We ran PBEsol+DMFT at 600 K with a fixed double counting on TiPdSb (space group F-43m) (double counting: fixed, kelvin: 600) and found that its magnetic ions' share of the states at the poorer edge of the gap by DMFT, taken as 0 if there is no gap or a wide band sets it is 0.00 %.

We ran r2SCAN meta-GGA on N5SrVZr2 (space group Cmc21) and found that its energy of formation is -1.32 eV per atom.

When MnSe3Zr (space group Pnma) is calculated with r²SCAN+rVV10, the theoretical least direct gap is 0.60 eV.

We ran r²SCAN+rVV10 on KGa2SbSe2 (space group P-4m2) and found that its net moment is 0.00 μB per atom.